First-principles data

orthorhombic AgCrSnSe2S2 in Imm2, #44
functional: r2SCAN meta-GGA
remark: may be too low, without LO-TO splitting
highest phonon frequency ω_max: 337 cm-1

rhombohedral Y3Ag3TeS8 in R-3m, #166
functional: r2SCAN + spin-orbit coupling
a-axis Seebeck coefficient α_a (undoped, T = 900 K): -223 μV/K
Seebeck coefficient S_c of the undoped material at 900 K: 156 μV/K

orthorhombic La4O4Se3 in Amm2, #38
functional: r2SCAN meta-GGA
position of the strongest Raman peak: 206 cm-1
integrated intensity of the strongest Raman line as a percentage of the total: 75
Raman efficiency dS/dΩ of the most intense line: 160000 ×10⁻⁹ per cm per sr
total Raman scattering efficiency: 210000 ×10⁻⁹ per cm per sr
orientationally averaged clamped-ion permittivity: 7.12

orthorhombic ZnSn2O5 in Cmcm, #63, electron carriers
functional: r2SCAN + spin-orbit coupling
S (300 K, doping 1e+18 cm⁻³): -316 μV/K
S (300 K, doping 1e+19 cm⁻³): -138 μV/K
S (300 K, doping 1e+20 cm⁻³): -36 μV/K